Computed values

| crystal | symmetry | method | remark | average Fermi velocity [10⁵ m/s] |
|---|---|---|---|---|
| In2Ge | #225 | GGA-PBEsol | - | 9.051 |
| VPd | #129 | DFT-LDA | doubtful | 2.765 |
| Sc2ZrZn | #123 | WC | doubtful | 2.243 |
| InAlSb2 | #8 | GGA-PBEsol | doubtful | 8.741 |